First-principles data

Compound & Symmetry & Theory & Result \\
\hline
Na$_{3}$TaTe$_{4}$ & Pmn2$_{1}$ & r2SCAN+rVV10 & calculated energy gap 1.85 eV \\
CsMg4B3N6 & Immm & r2SCAN meta-GGA & total magnetic moment per atom 0.00 μB per atom \\